Calculated properties

## WC-type molybdenum mononitride in P-6m2
DFT-PBE results
C$_{13}$: 217.5 GPa
C$_{33}$: 726.2 GPa
C$_{44}$: 117.0 GPa

## CsPbCl$_{2}$Br perovskite in P4/mmm
DFT-PBE results
C$_{13}$: 7.14 GPa
C$_{33}$: 44.85 GPa
C$_{44}$: 4.43 GPa
ν (Hill average): 0.313
longitudinal wave velocity of the polycrystalline aggregate: 2.815 km/s
S-wave velocity of the polycrystalline material: 1.468 km/s

## ScY2AlO6 in P-6m2
r2SCAN+rVV10 results
C$_{13}$: 131.3 GPa
C$_{33}$: 265.4 GPa
C$_{44}$: 106.2 GPa
ν (Hill average): 0.304
longitudinal wave velocity of the polycrystalline aggregate: 7.877 km/s
S-wave velocity of the polycrystalline material: 4.177 km/s

## PbHgSe$_{2}$ in R3m
PBE+D3(BJ) results
C$_{13}$: 14.79 GPa
C$_{33}$: 27.00 GPa
C$_{44}$: 1.89 GPa
ν (Hill average): 0.397

## CdZnSn$_{2}$O$_{6}$ in R3
DFT-PBEsol results
C$_{13}$: 92.06 GPa
C$_{33}$: 179.5 GPa
C$_{44}$: 27.52 GPa
ν (Hill average): 0.362
longitudinal wave velocity of the polycrystalline aggregate: 5.469 km/s
S-wave velocity of the polycrystalline material: 2.541 km/s

## ScNbS$_{4}$ in I-4
DFT-PBEsol results
C$_{13}$: 11.28 GPa
C$_{33}$: 22.80 GPa
C$_{44}$: 7.18 GPa
ν (Hill average): 0.285
longitudinal wave velocity of the polycrystalline aggregate: 2.531 km/s
S-wave velocity of the polycrystalline material: 1.387 km/s

## PbAl$_{2}$Te$_{4}$ in I422
rev-vdW-DF2 results
C$_{13}$: 17.52 GPa
C$_{33}$: 73.18 GPa
C$_{44}$: 16.16 GPa
ν (Hill average): 0.302
longitudinal wave velocity of the polycrystalline aggregate: 2.934 km/s
S-wave velocity of the polycrystalline material: 1.563 km/s

## Cd$_{3}$BeSe$_{3}$Te in P3m1
DFT-PBEsol results
C$_{13}$: 37.11 GPa
C$_{33}$: 104.4 GPa
C$_{44}$: 14.85 GPa
ν (Hill average): 0.348
longitudinal wave velocity of the polycrystalline aggregate: 3.734 km/s
S-wave velocity of the polycrystalline material: 1.804 km/s

## TaSF$_{2}$ in P4/mmm
DFT-PBEsol results
C$_{13}$: 21.50 GPa
C$_{33}$: 387.0 GPa
C$_{44}$: 28.18 GPa
ν (Hill average): 0.321
longitudinal wave velocity of the polycrystalline aggregate: 5.786 km/s
S-wave velocity of the polycrystalline material: 2.969 km/s

## Ag2TaNbO6 in P4/m
DFT-PBE results
C$_{13}$: 89.71 GPa
C$_{33}$: 410.6 GPa
C$_{44}$: 56.49 GPa
ν (Hill average): 0.285
longitudinal wave velocity of the polycrystalline aggregate: 5.967 km/s
S-wave velocity of the polycrystalline material: 3.270 km/s

## Al$_{3}$PAs$_{2}$ in P3m1
DFT (LDA) results
C$_{13}$: 42.86 GPa
C$_{33}$: 155.6 GPa
C$_{44}$: 37.94 GPa
ν (Hill average): 0.273
empirically estimated Vickers hardness: 6.514 GPa
longitudinal wave velocity of the polycrystalline aggregate: 6.412 km/s

## BaAlGa in P-6m2
PBEsol+D3(BJ) results
C$_{13}$: 20.26 GPa
C$_{33}$: 63.65 GPa
C$_{44}$: 27.75 GPa
ν (Hill average): 0.241
longitudinal wave velocity of the polycrystalline aggregate: 4.123 km/s
S-wave velocity of the polycrystalline material: 2.409 km/s

## Mg$_{2}$PI in P3m1
DFT (LDA) results
C$_{13}$: 11.42 GPa
C$_{33}$: 37.03 GPa
C$_{44}$: 3.34 GPa

## CuZn$_{2}$AlSe$_{4}$ in I-42m
DFT (LDA) results
C$_{13}$: 61.49 GPa
C$_{33}$: 101.0 GPa
C$_{44}$: 43.77 GPa
ν (Hill average): 0.313
longitudinal wave velocity of the polycrystalline aggregate: 4.732 km/s
S-wave velocity of the polycrystalline material: 2.471 km/s

## BAl$_{3}$P$_{2}$As$_{2}$ in P3m1
r2SCAN+D3(BJ) results
C$_{13}$: 44.80 GPa
C$_{33}$: 225.1 GPa
C$_{44}$: 42.37 GPa
ν (Hill average): 0.260
empirically estimated Vickers hardness: 8.050 GPa
longitudinal wave velocity of the polycrystalline aggregate: 7.095 km/s

## In$_{3}$AlGa$_{2}$P$_{6}$ in P31m
DFT-PBEsol results
C$_{13}$: 38.56 GPa
C$_{33}$: 157.0 GPa
C$_{44}$: 31.69 GPa
ν (Hill average): 0.279
empirically estimated Vickers hardness: 5.807 GPa
longitudinal wave velocity of the polycrystalline aggregate: 5.435 km/s